First-principles data

compound	space group	case	method	theoretical electronic band gap [eV]	observed
Ba6SnN2Te	P-6m2	-	HSE06	0.71	-
Hf2NCl2	R-3m	-	r2SCAN+rVV10	0.00	-
Ca(ClO2)2	C2/m, #12	start: r²SCAN	GW (G₀W₀@r2SCAN)	5.62	-
LiYCu2P2	P-3m1, #164	-	HSE06	0.00	-
α-B2O3	P3121	-	HSE06	8.51	band gap = 9.0 eV (α, hexagonal)
Cs2PaF7	C2/c, #15	-	r²SCAN	4.61	-
chalcopyrite AgAlSe2	I-42d, #122	-	an optimally tuned hybrid with spin-orbit coupling	2.91	band gap = 2.55 eV (chalcopyrite)
GePoO4	I4_1/a, #88	-	HSE06	4.39	-
Mg3P2	P-3m1, #164	-	r²SCAN	1.64	Mg3P2 (Ia-3): band gap = 1.6 eV (approximate value)
CaPbHgO4	P2/m, #10	-	HSE06	1.41	-
RbTlCl2	P4/mmm	-	HSE06	2.99	-
BaSrNb2O6	P4/mmm	-	r²SCAN	0.00	-